{"compound": "mercury tantalum fluoride (Hg3Ta2F12)", "space_group": "C2/m", "method": "hybrid DFT (HSE06)", "clamped-ion dielectric permittivity ε(∞)": 2.22, "frequency of the lowest Γ-point optical mode [1/cm]": 16, "wavenumber of the highest vibrational mode at the Brillouin zone center with TO–LO splitting [1/cm]": 703}
{"compound": "kesterite-type Cu2ZnSiTe4", "method": "DFT (r2SCAN)", "total magnetic moment per atom [μB per atom]": 0.00}
{"compound": "calcium niobium boride (CaNbB4)", "space_group": "P6/mmm", "method": "DFT (r2SCAN)", "electrical resistivity at 300 K [μΩ cm]": 20.2}
{"compound": "cesium zinc iodide (CsZnI3)", "space_group": "P-1", "method": "DFT (r2SCAN)", "ρ [g/cm3]": 4.09, "ΔE vs. competing phases [meV per atom]": 9, "cohesive energy per atom [eV atom⁻¹]": 2.35}
{"compound": "magnesium zirconium sulfide (MgZrS2)", "space_group": "P63/mmc", "method": "DFT (r2SCAN)", "remark": "without LO-TO splitting", "top zone-centre optical mode [1/cm]": 421}
{"compound": "intermetallic SrY3Bi4", "space_group": "Pm-3m", "method": "DFT (r2SCAN)", "ρ [g/cm3]": 7.46, "ΔE vs. competing phases [meV per atom]": 88, "cohesive energy per atom [eV atom⁻¹]": 3.93, "N(E_F) [per eV per atom]": 0.33}
{"compound": "titanium niobium nickel phosphide (TiNbNi2P16)", "space_group": "P312", "method": "DFT (r2SCAN)", "total magnetic moment per atom [μB per atom]": 0.00}
{"compound": "Li2GeWO6", "space_group": "C2", "method": "DFT (r2SCAN)", "total magnetic moment per atom [μB per atom]": 0.00}